When BaBiLi$_3$Sb$_2$Sr$_2$ (Amm2) is calculated with r2SCAN+rVV10, the mean Bader charge on lithium atoms is 0.87 e, the mean Bader charge on barium atoms is 1.22 e, the mean Bader charge on strontium atoms is 1.37 e, the mean Bader charge on bismuth atoms is -2.28 e and the mean Bader charge on antimony atoms is -2.14 e.
When Tb2GeB2O8 (Pbcn) is calculated with r2SCAN, the principal component of the electric field gradient at the germanium site is -6.09 ×10²¹ V/m², the asymmetry parameter of the electric field gradient at Ge is 0.46, the Ge quadrupolar coupling magnitude is 28.8 MHz, the highest Ge NQR frequency is 4.72 MHz, the principal component of the electric field gradient at the boron site is -0.59 ×10²¹ V/m² and the asymmetry parameter of the electric field gradient at B is 0.30.
When AgBaSSe$_2$Y (Cmcm) is calculated with r2SCAN+rVV10, the bulk modulus K is 55 GPa.
We ran r2SCAN on F$_5$FrPd$_2$ (Imma) and found that its principal component of the electric field gradient at the francium site is 12.0 ×10²¹ V/m² and its asymmetry parameter of the electric field gradient at Fr is 0.91.
When AgBiP$_2$S$_6$ (P$\bar{1}$) is calculated with r2SCAN+rVV10 shifted to the HSE06 gap, the refractive index extrapolated to infinite wavelength is 2.77, the high-frequency relative permittivity is 7.68, the RI at 589 nm is 3.04, the long-wavelength birefringence is 0.155, the birefringence at 589 nm is 0.198 and the lowest photon energy with direct absorption coefficient α$_{dir}$ ≥ 1 μm⁻¹ is 2.54 eV.
When Nb$_2$RhV (P4$_2$/mmc) is calculated with r2SCAN, the mean Bader charge on niobium atoms is 0.61 e, the mean Bader charge on vanadium atoms is 0.63 e and the mean Bader charge on rhodium atoms is -1.85 e.
When Fr$_4$O$_4$Pt (I4/m) is calculated with r2SCAN+rVV10, the cell volume per atom is 25.3 Å3/atom.
When CuLaS$_3$Sn (Pnma) is calculated with r2SCAN, the cell volume per atom is 22.2 Å3/atom.
We ran r2SCAN on YTiSi3 (P63/mmc) and found that its mean interband ε″ (800–2500 nm) is 29.
When Fe$_4$Ge$_4$Sc$_2$Zr (Immm) is calculated with r2SCAN, the nearest-neighbour spacing d(Fe–Fe) is 2.41 angstrom, the closest Fe–Ge contact distance is 2.42 angstrom, the closest Sc–Ge contact distance is 2.78 angstrom and the closest Zr–Ge contact distance is 2.84 angstrom.
When YNi2Zn4 (P42/mnm) is calculated with r2SCAN, the imaginary part of the interband dielectric function at 0.5 eV is 74, the imaginary part of the interband dielectric function at 0.75 eV is 52, the imaginary part of the interband dielectric function at 1 eV is 41, the imaginary part of the interband dielectric function at 1.25 eV is 27, the imaginary part of the interband dielectric function at 1.5 eV is 24 and the imaginary part of the interband dielectric function at 2 eV is 18.
When Hf2VPd (P4/mmm) is calculated with r2SCAN, the cell volume per atom is 18.0 Å3/atom.
When BaPtBi2 (Cmcm) is calculated with r2SCAN+rVV10, the closest Pt–Bi contact distance is 2.73 angstrom and the closest Ba–Bi contact distance is 3.65 angstrom.
We ran r2SCAN on NaCl-type SY and found that its mean interband ε″ (800–2500 nm) is 1.7.
When Al$_3$La$_2$Si (Pmm2) is calculated with r2SCAN, the unscreened plasma frequency is 3.15 eV, the rms Fermi velocity ⟨v_F²⟩^(1/2) is 4.82 ×10⁵ m/s, the resistivity–mean free path product (ρλ) is 25.1 ×10⁻¹⁶ Ω m², the lowest free-carrier plasma energy is 2.77 eV, the ħω_p (max) is 3.55 eV and the resistivity scaling figure of merit ρλ for the best axis is 19.4 ×10⁻¹⁶ Ω m².
When Ga$_{10}$O$_{20}$PtSr$_3$ (C2/m) is calculated with r2SCAN, the stiffness coefficient c$_{11}$ is 141 GPa, the stiffness coefficient c$_{12}$ is 61.1 GPa, the stiffness coefficient c$_{13}$ is 72.8 GPa, the stiffness coefficient c$_{22}$ is 197 GPa, the stiffness coefficient c$_{23}$ is 85.6 GPa and the stiffness coefficient c$_{33}$ is 214 GPa.